DFT results

[r2SCAN] TiO2 (C2), (40-3) surface: surface energy = 0.89 J/m2; vs measured: TiO2 (rutile, P42/mnm): mean surface energy 2.2 J/m² (surface enthalpy)
[r2SCAN] Fe4Co3Ni (P4/mmm), (111) surface: surface energy = 2.68 J/m2
[r2SCAN+U] La5Cr5O14 (C2/c), (001) surface: surface energy = 1.45 J/m2
[r2SCAN+rVV10] Pb3InSe3Br (Pm-3m), (110) surface: surface energy = 0.28 J/m2
[r2SCAN] Be1 Co2 Ti1 (P4/mmm, tetragonal), (102)-oriented surface: surface energy = 2.61 J/m2
[r2SCAN] As1 Cr2 P1 (Pmmn, orthorhombic), (012)-oriented surface: surface energy = 1.30 J/m2
[r2SCAN] B3 Ba1 C2 N1 (C2/c, monoclinic), (001)-oriented surface: surface energy = 0.84 J/m2
[r2SCAN] Co1 Ir2 Ni1 (I4̄m2, tetragonal), (112)-oriented surface: surface energy = 2.24 J/m2
[r2SCAN] Ti6Mo2Ge (R-3), (22-43) surface (remark: perhaps lowered by a distortion): surface energy = 1.94 J/m2
[r2SCAN] Mn3 Pd1 (Pm3̄n, cubic), (111)-oriented surface: surface energy = 1.63 J/m2
[r2SCAN] TaNb2N5 (Cmc21), (100) surface: surface energy = 1.28 J/m2
[r2SCAN+rVV10] Cu2 Ge1 S6 Sb2 (I4̄2m, tetragonal), (001)-oriented surface: surface energy = 0.43 J/m2